Task: estimate the r2SCAN+rVV10 result for a Cd(0001) (P63/mmc)/Sc3InN(111) (Pm-3m) junction.
Answer: ideal work of separation 1.71 J/m^2, shortest distance across the interface 2.87 angstrom and V_CPD -0.105 eV

Task: estimate the r2SCAN+rVV10 result for an In2Ge2O7(010) (C2/m)/BaMg2Bi2(0001) (P-3m1) junction.
Answer: ideal work of separation 1.94 J/m^2, shortest distance across the interface 1.92 angstrom and dipole-induced potential shift at the interface 0.348 eV

Q: What does r2SCAN+rVV10 give for a KCl(100) (Fm-3m)/Ag2SiO3(001) (P212121) junction, fit 2?
A: The ideal work of separation is 0.520 J/m^2, the shortest distance across the interface is 2.42 angstrom and the dipole-induced potential shift at the interface is -0.642 eV.

Task: estimate the r2SCAN+rVV10 result for a SrO2(001) (I4/mmm)/Bi2TeO6(010) (Cmce) junction.
Answer: ideal work of separation 0.721 J/m^2, shortest distance across the interface 2.49 angstrom and dipole-induced potential shift at the interface -0.421 eV

Q: What does r2SCAN+rVV10 give for a Nb3Sn(111) (Pm-3n)/Tm2O2S(0001) (P-3m1) junction (remark: this method failed a lab check: work of separation)?
A: The ideal work of separation is 1.82 J/m^2.

Task: estimate the r2SCAN+rVV10 result for Mo(110) bonded to zircon-structured ScPO4(100) (remark: this method failed a lab check: a work of adhesion's change between two substrates).
Answer: ideal work of separation 1.07 J/m^2, interfacial work of adhesion (bounded above by 2γ of the metal) 1.07 J/m^2 and contact angle (CA) 133 degrees

Task: estimate the r2SCAN+rVV10 result for an Ag(111) (Fm-3m)/ZrO2(110) (Pca21) junction, fit 3 (remark: this method failed a lab check: work of separation).
Answer: ideal work of separation 1.03 J/m^2

Q: What does r2SCAN+rVV10 give for a TiSi2(010) (Cmcm)/Zr(10-10) (P63/mmc) junction?
A: The ideal work of separation is 4.42 J/m^2, the shortest distance across the interface is 2.67 angstrom and the V_CPD is 1.45 eV.

Q: What does r2SCAN+rVV10 give for a RuB2(100) (Pmmn)/PtSn2(111) (Fm-3m) junction?
A: The ideal work of separation is 1.95 J/m^2, the shortest distance across the interface is 2.39 angstrom and the V_CPD is 0.884 eV.

Task: estimate the r2SCAN+rVV10 result for a NbPd3(112) (I4/mmm)/Pd(111) (Fm-3m) junction, fit 2.
Answer: ideal work of separation 4.51 J/m^2, shortest distance across the interface 2.62 angstrom and V_CPD -0.392 eV

Q: What does r2SCAN+rVV10 give for Cmce BaSiN2(010) on F-43m AlSb(110)?
A: The ideal work of separation is 0.403 J/m^2, the shortest distance across the interface is 3.60 angstrom and the dipole-induced potential shift at the interface is -2.52 eV.

Task: estimate the r2SCAN+rVV10 result for a CaZrO3(010) (Pnma)/NaInSe2(10-14) (R-3m) junction.
Answer: ideal work of separation 1.12 J/m^2, shortest distance across the interface 2.28 angstrom and dipole-induced potential shift at the interface -1.88 eV

Task: estimate the r2SCAN+rVV10 result for a GeTe(110) (Fm-3m)/ZnTe(110) (F-43m) junction.
Answer: ideal work of separation 0.606 J/m^2, shortest distance across the interface 2.73 angstrom and dipole-induced potential shift at the interface -0.156 eV

Task: estimate the r2SCAN+rVV10 result for a SiGe(110) (F-43m)/NaInS2(10-14) (R-3m) junction.
Answer: ideal work of separation 0.807 J/m^2, shortest distance across the interface 2.24 angstrom and dipole-induced potential shift at the interface 1.92 eV

Task: estimate the r2SCAN+rVV10 result for an InGaAs2(100) (P-4m2) [zincblende (110)]/LaCuOS(102) (P4/nmm) junction.
Answer: ideal work of separation 0.888 J/m^2, shortest distance across the interface 2.20 angstrom and dipole-induced potential shift at the interface 0.968 eV

Task: estimate the r2SCAN+rVV10 result for a BiNbO4(010) (Pnna)/SnO2(101) (P42/mnm) junction.
Answer: ideal work of separation 1.03 J/m^2, shortest distance across the interface 2.19 angstrom and dipole-induced potential shift at the interface -2.51 eV